Crystal; Case; Theory; Remark; Average first-shell distance around antimony [Å]; off-centre displacement of antimony [Å]; Mean undoped-host bond length at the substitution site [Å]
hexagonal 2H-WS₂ (P63/mmc) with S sites 1% occupied by Sb (3.7×10²⁰ dopants/cm³); bulk layered crystal, periodic array of neutral dopants, at the undoped r2SCAN+rVV10 lattice, site symmetry 3m; r²SCAN+rVV10; not checked against measurements; 2.726; 0.41; 2.409